Calculated properties

F/Cu(111) at a coverage of 9.1 atoms/nm², recoil ejection of Cu from the surface, Cu launched straight out along the surface normal, E_recoil = 5.908 eV, 9×Cu-Cu + 2×Cu-F bonds, 1.33 Å under the highest atom, A = 0.66 nm², T = 0 K, one run
functional: r²SCAN molecular dynamics
remark: may be off, as the trajectory didn't conserve energy well
force pulling the Cu back (at 13.79 fs): 1.74 eV/Å
force pulling the Cu back (at 25.24 fs): 1.50 eV/Å
force pulling the Cu back (at 39.91 fs): 0.96 eV/Å
force pulling the Cu back (at 55.65 fs): 1.27 eV/Å
force pulling the Cu back (at 70.11 fs): 1.38 eV/Å
force pulling the Cu back (at 89.39 fs): 1.11 eV/Å